Simulation summary

Calculations on the sublimation 1/2 Al2(C6H14NO)2(Me)4(s) → AlC8H20NO(g) (C6H14NO has SMILES CC(C)N([O-])C(C)C) (crystalline molecular solid, P-1 symmetry, primitive-cell Z = 1) with r²SCAN-D4//rev-vdW-DF2 (remark: the same calculation in rev-vdW-DF2 missed its lab check on differences between like compounds) yield a static sublimation energy (no vibrations) of 144.3 kJ/mol and a sublimation enthalpy at 298 K of 139.3 kJ/mol. Calculations on solid Fe(C8H7F3NOS)2 (C8H7F3NOS has SMILES Cc1nc(C=C([O-])C(F)(F)F)sc1C) (crystal of discrete molecules packed in C2/c, 4 f.u. in the primitive cell) with PBE0-D4//rev-vdW-DF2 (remark: the same calculation in rev-vdW-DF2 missed its lab check on differences between like compounds) yield a static sublimation energy (no vibrations) of 151.8 kJ/mol, a sublimation enthalpy at 298 K of 146.8 kJ/mol and a D4 dispersion part of the static sublimation energy of 164.2 kJ/mol. With PBE0-D4//rev-vdW-DF2, we obtain for the sublimation 1/2 Er2(C2H12B2N)6(s) → ErB6C6H36N3(g) (C2H12B2N has SMILES [BH3-][N+]([BH3-])(C)C) (molecular crystal, space group Pna21, 4 formula units per primitive cell, an ordered model of a disordered crystal) (remark: the same calculation in rev-vdW-DF2 missed its lab check on differences between like compounds) a static sublimation energy (no vibrations) of 100.2 kJ/mol and a sublimation enthalpy at 298 K (estimated as the static energy minus 2RT) of 95.2 kJ/mol. With r²SCAN-D4//rev-vdW-DF2, we obtain for the sublimation 1/2 Hf2(thd)2(OiPr)6(s) → HfC20H40O5(g) (P-1 molecular solid, Z(prim) = 1, ordered approximant of a disordered structure) (remark: the same calculation in rev-vdW-DF2 missed its lab check on differences between like compounds) a static sublimation energy (no vibrations) of 187.1 kJ/mol and a sublimation enthalpy at 298 K of 183.4 kJ/mol. Calculations on solid In(C13H25N2)(Me)2 (C13H25N2 has SMILES CC(=CC(C)=NC(C)(C)C)[N-]C(C)(C)C) (molecular crystal, space group Fdd2, 2 formula units per primitive cell, hypothetical packing copied from the Al analogue) with rev-vdW-DF2 (remark: this method missed its lab check on differences between like compounds; the real compound may be bridged, and far less volatile; this functional's sublimation energies depend on the pseudopotentials) yield a static sublimation energy (no vibrations) of 114.8 kJ/mol, a sublimation enthalpy at 298 K (estimated as the static energy minus 2RT) of 109.9 kJ/mol, an energy to separate the crystal into unrelaxed molecules of 115.9 kJ/mol and an energy change of a free molecule on relaxing from its shape in the crystal of -1.1 kJ/mol. Calculations on solid Ni(C9H21Si2)2 (C9H21Si2 has SMILES C[Si](C)(C)C=C[CH-][Si](C)(C)C) (molecular crystal in P21/c with Z = 4 in the primitive cell, ordered approximant of a disordered structure) with rev-vdW-DF2 (remark: this method missed its lab check on differences between like compounds; this functional's sublimation energies depend on the pseudopotentials) yield a static sublimation energy (no vibrations) of 127.6 kJ/mol, a sublimation enthalpy at 298 K (estimated as the static energy minus 2RT) of 122.6 kJ/mol, an energy to separate the crystal into unrelaxed molecules of 131.6 kJ/mol and an energy change of a free molecule on relaxing from its shape in the crystal of -4.1 kJ/mol. With PBE0-D4//rev-vdW-DF2, we obtain for the sublimation Ga2(C11H23NO3)2(Me)2(s) → Ga2(C11H23NO3)2(Me)2(g) (C11H23NO3 has SMILES COCCN(CC(C)(C)[O-])CC(C)(C)[O-]) (molecular crystal, space group P-1, 1 formula unit per primitive cell, hypothetical packing copied from the Al analogue) (remark: the same calculation in rev-vdW-DF2 missed its lab check on differences between like compounds) a static sublimation energy (no vibrations) of 164.8 kJ/mol, a sublimation enthalpy at 298 K of 157.9 kJ/mol and a D4 dispersion part of the static sublimation energy of 185.2 kJ/mol.